First-principles data

rhombohedral Fe4CoAl2 in R-3m
functional: r2SCAN
largest atomic moment: 2.69 μB
magnetisation: 1.50 T
size of the spin polarisation at Fermi level: 31 %
lead of parallel spins over the best other order: 37 meV per magnetic atom

orthorhombic ScNiP in Pnma, (101)-oriented surface, without spin polarization
functional: r2SCAN
surface energy: 1.67 J/m2

sulvanite-type Cu3VTe4 in P-43m
functional: r2SCAN
density: 6.06 g/cm³
energy above competing phases: -49 meV/atom
cohesive energy: 3.48 eV/atom

trigonal Sc3SeS2 in P-3m1
functional: r2SCAN
shear modulus: 55 GPa
Young's modulus: 139 GPa

monoclinic CuPdS2 in C2/m
functional: r2SCAN
energy of formation: -0.23 eV/atom

tetragonal ZnInGaTe4 in I-4
functional: perturbation theory (r²SCAN)
electronic permittivity, as AMSET was given it: 9.0

rhombohedral Rh3Cu in R-3m, (0001)-oriented surface
functional: r2SCAN
surface energy: 1.95 J/m2

orthorhombic MnCoP in Pnma, (101)-oriented surface
functional: r2SCAN
work function: 4.15 eV

rhombohedral Zn2TeSe in R3m
functional: r²SCAN's bands fitted to HSE06's (with spin-orbit coupling)
band gap of the bands used, in HSE06 with spin-orbit coupling: 1.29 eV

tetragonal KSrCu2Te4 in I4mm, (107)-oriented surface
functional: r²SCAN+rVV10
surface energy: 0.46 J/m2

hexagonal NaTlO in P63mc
functional: r2SCAN
density: 6.72 g/cm³
energy above competing phases: 15 meV/atom
cohesive energy: 3.06 eV/atom

hexagonal SrGaGe in P63/mmc
functional: r²SCAN+rVV10
bulk modulus: 53 GPa

hexagonal NbMnSi in P-62m
functional: r2SCAN
bulk modulus: 158 GPa

chalcopyrite-type ZnSiP2
functional: TASK
calculated excess of the least direct gap over the band gap in TASK: 0.00 eV

monoclinic Cu2ZnSiTeS3 in Cm
functional: r2SCAN
density: 4.66 g/cm³
energy above competing phases: 51 meV/atom
cohesive energy: 3.65 eV/atom

K2TlGdI6 in C2
functional: r²SCAN+rVV10, an upper bound
depth of the polar well: 5.4 meV per atom
barrier to reversing the polarisation: 79.3 meV per atom